## ScInO3 (space group Pna2_1)
DFT (r2SCAN) results
average electron effective mass: 0.38 mₑ

## ordered CdS0.2Te0.8 (space group Cm)
DFT (PBE) results
average electron effective mass: 0.06 mₑ

## Sn2Ge2Se3S5, sheet
PW91 results
average electron effective mass: 0.38 mₑ

## ordered Ga0.4Al0.6P0.4As0.6 (space group Cm)
PBE+D3 results
remark: doubtful
average electron effective mass: 0.34 mₑ

## Sn3Ge6Se2S4Te3 (space group Cm)
DFT (PBE) results
average electron effective mass: 0.21 mₑ

## La2YH6F3 (space group R-3m)
revPBE results
average electron effective mass: 0.45 mₑ

## ordered CsSn0.5Ge0.5Cl3 (space group P4/mmm)
DFT (PBEsol) results
remark: doubtful: the gap is so narrow that the bands may be inverted
average electron effective mass: 0.12 mₑ

## Ga3PAsSb (space group Imm2)
WC results
remark: doubtful: the gap is so narrow that the bands may be inverted
average electron effective mass: 0.03 mₑ

## GeSi2O6 (space group C222)
DFT (r2SCAN) results
average electron effective mass: 0.53 mₑ

## ordered LiAgCl1.5Br0.5 (space group R3m)
DFT (PBEsol) results
average electron effective mass: 0.34 mₑ

## ZnSn3O4 (space group I4mm), sheet, 3 layers
r2SCAN+D3(BJ) results
average electron effective mass: 1.00 mₑ

## Ga2AlAs3 (space group Cc)
MS2 results
average electron effective mass: 0.17 mₑ

## ordered Na0.75Li0.25CuO (space group Imm2)
DFT (r2SCAN) results
average electron effective mass: 0.82 mₑ

## ordered InSe0.5S0.5 (space group R3m), atomically thin sheet, N = 3 layers
rVV10 results
average electron effective mass: 0.15 mₑ

## ScInGe2O7 (space group C2)
DFT (r2SCAN) results
average electron effective mass: 0.39 mₑ

## ordered K0.5Na0.25Li0.25TaO3 (space group Amm2)
DFT (PBE) results
remark: doubtful
average electron effective mass: 0.46 mₑ